Calculated properties

w-AlN, (Si(Al) + Vac(Al)) complex, charge +1, spin 3/2, about C1 symmetry, nucleus: Al with 4 N at 1.87 to 1.92 Å, 5.05 Å from the atom with the most spin
functional: r2SCAN on HSE06 geometries
remark: the ground state is unsure
quadrupole coupling eQVzz/h of ²⁷Al: -2.99 MHz
net spin on the atom (in its Voronoi cell): -0.002 electrons